Simulation summary

Within rVV10, Sb$_2$SSeI$_2$ (Pm) is found to have an a of 6.451 angstrom, a b-axis lattice constant of 4.179 angstrom, a c-axis length of 7.608 angstrom, a mass per unit volume of 4.929 g/cm3, an avg. NN distance r$_{NN}$ of 2.829 angstrom and a lattice angle β of the conventional cell of 92.33 degrees.

Within r²SCAN+SOC, a lead atom occupying a gallium lattice site (11-fold site) in Mg$_7$Ga$_4$ (P-6m2) (1/12 substitution) is found to have an electronic DOS in a window of about ±0.4 eV centered on the Fermi energy of 0.286 states/eV per atom.

A (100) film of Y2Mo2Ge2C (about 9 Å thick (on the ordered crystal's own axes), with Nb for the outermost Mo) was studied in LDA, where its electronic DOS in a window of about ±0.2 eV centered on the Fermi energy equals 0.677 states/eV per atom.

Within r²SCAN, ScZr$_2$Ni$_2$ (P4/mbm) is found to have an E$_f$ of -0.4 eV/atom.

A zinc atom occupying an indium lattice site (next to 4 P) in In$_4$AlP$_4$As (I-4m2) (Zn doping level: 25%) was studied in PBEsol+U, where its calculated largest eigenvalue gap in the neighborhood of the Fermi level equals 0.797 eV and its calculated gap between the highest occupied and lowest unoccupied levels equals 0.000 eV.

Within rev-vdW-DF2, a neutral native calcium interstitial in Ca$_2$Pt$_4$Ga$_3$Al (P-4m2) (30 atoms per supercell) is found to have an electronic DOS in a window of about ±0.4 eV centered on the Fermi energy of 0.403 states/eV per atom.

Within r²SCANh, dibismuth tritelluride (Bi$_2$Te$_3$) (Pnma) is found to have a calculated band-gap energy of 1.2 eV. Experiment gives Bi2Te3 (R-3m) a band gap of 0.15 eV (300 K).

Within HSE, neutral scandium on the platinum site in Sc$_4$Pt$_2$AgCu (R-3m) (32-atom supercell, elemental reference states) (remark: doubtful: it includes the strain energy of another functional's geometry) is found to have an energy of formation of 4.0 eV.

Ba2YMoO6 (Fm-3m) was studied in GGA-PBEsol, where its atomic volume equals 14 Å³/atom.

Within LDA, CsHgFCl2 (P21/m) is found to have an electron effective mass m* of 0.50 m0.

Within HSE, VRuGa(110) (I4mm) (10.6 Å slab) is found to have an electronic DOS in a window of about ±0.2 eV centered on the Fermi energy of 0.415 states/eV per atom.

Within GGA-PBEsol, NbW$_3$Al$_2$N$_6$ (R3) is found to have an elastic stiffness coefficient c$_{33}$ of 521.2 GPa, an elastic stiffness coefficient c$_{44}$ of 15.66 GPa and a ν (Hill average) of 0.415.

Within HSE, a neutral zirconium vacancy (site 2 of 5) in HfZr$_{12}$Zn$_3$ (P4/mmm) (32 atoms per supercell) is found to have an electronic DOS in a window of about ±0.4 eV centered on the Fermi energy of 0.772 states/eV per atom.

Within GGA-PBEsol, Pd$_4$NiPt$_4$ (I4/mmm) is found to have an elastic stiffness coefficient c$_{13}$ of 205.1 GPa, an elastic stiffness coefficient c$_{33}$ of 295.1 GPa, an elastic stiffness coefficient c$_{44}$ of 93.17 GPa, a maximum zone-centre vibrational frequency of the computational cell of 202.0 1/cm, a maximum local spin moment of 0.829 Bohr magnetons and a ΔE$_{mix}$ vs. I4/mmm Pd$_4$Ni$_5$ and I4/mmm Pd$_4$Pt$_5$ of -8.204 meV atom⁻¹.

Co$_2$Cu$_5$ (Immm) was studied in HSE, where its net spin moment equals 0.6 μB/atom.

Within GGA-PBEsol, CuAl$_4$ (R-3m) is found to have an electronic DOS in a window of about ±0.2 eV centered on the Fermi energy of 0.373 states/eV per atom, a Voigt–Reuss–Hill shear modulus of 36.86 GPa, a polycrystalline Young's modulus (Hill) of 97.87 GPa, an elastic stiffness coefficient c$_{11}$ of 140.8 GPa, an elastic stiffness coefficient c$_{12}$ of 66.79 GPa and an elastic stiffness coefficient c$_{13}$ of 68.56 GPa.

Within PBEsol+DMFT, Mg$_2$NiSi (P6$_3$/mmc) is found to have a max. long-lived d moment (PM state) of 0.036 Bohr magnetons, a maximum instantaneous local moment of a d shell of 0.915 Bohr magnetons and a QP mass enhancement of 1.075.

A chromium atom occupying a tin lattice site in L12 Ni$_3$Sn (Pm-3m) (1/8 substitution) was studied in PET-OMat-S (machine-learned potential), where its substitution energy E$_{sub}$ equals 1.0 eV.

A neutral O vacancy (site 2 of 3) in SrGd2Al2O7 (I4/mmm) (48-atom cell) was studied in HSE, where its calculated largest eigenvalue gap in the neighborhood of the Fermi level equals 3.140 eV, its calculated gap between the highest occupied and lowest unoccupied levels equals 1.727 eV, its total spin magnetic moment of the cell equals 56 Bohr magnetons and its maximum local spin moment equals 6.965 Bohr magnetons.

A (001) film of CaCrO3 (about 8 Å thick) was studied in HSE (remark: not the ground state), where its net spin moment equals 0.4 μB/atom.

The (100) surface of TiNb2B2 (P4/mbm) (12.2 Å film) was studied in GGA-PBEsol, where its WF equals 3.7 eV.

Within HSE06+D3(BJ), a sheet of TaNi2Te3 (P21/m) (1 layer) (remark: doubtful: it includes the strain energy of another functional's geometry) is found to have an E$_f$ of -0.2 eV/atom.

Within r²SCAN, V$_2$WCr$_3$ (Cmmm) is found to have an electronic DOS in a window of about ±0.2 eV centered on the Fermi energy of 0.582 states/eV per atom.

Within r²SCAN+rVV10, V$_2$PdCu (P4/mmm) is found to have an electronic DOS in a window of about ±0.4 eV centered on the Fermi energy of 0.936 states/eV per atom.